Computed values

Zr2Si(101) surface [I4/mcm], slab thickness = 4.1 Å by vdW-DF-cx (remark: doubtful: it includes the strain energy of another functional's geometry) => specific surface energy 2.36 J m-2
ScAlN2(10-10) surface [R-3m], slab thickness = 5.3 Å by PET-MAD-S 1.6 (machine-learned potential) => specific surface energy 2.78 J m-2
dhcp Al [P63/mmc], (0001) surface, 16.5 Å film by PET-OMAD-S (machine-learned potential) => specific surface energy 0.97 J m-2 [expt.: Al (Fm-3m): mean surface energy = 1.1 J/m² (300 K, approximate)]
KVSe2(001) surface [C2/c], slab thickness = 7.8 Å by optB88-vdW => specific surface energy 0.78 J m-2
ZrTiGe2Si2(100) surface [C2], slab thickness = 4.4 Å by PBEsol => specific surface energy 1.49 J m-2
SiC2 [P-3m1], (11-20) surface, 8.7 Å film by non-SCC DFTB (tight binding) => specific surface energy 1.82 J m-2
GaBAsSb(11-20) surface [R3m], slab thickness = 3.8 Å by PBE (remark: doubtful: it includes the strain energy of another functional's geometry) => specific surface energy 0.54 J m-2
InAl2Sb3(11-20) surface [P3m1], slab thickness = 6.6 Å by PET-OMAD-S+D3(BJ) (machine-learned potential) => specific surface energy 0.77 J m-2